Calculated properties

chromium(III) phosphide [I4_1md, #109], (100) slab, 7.5 Å thick by PBEsol (remark: doubtful) => surface energy per unit area 2.6 J/m2
ZrPo [P63/mmc], (10-10) surface, 9.8 Å film by r²SCAN => surface energy per unit area 0.6 J/m2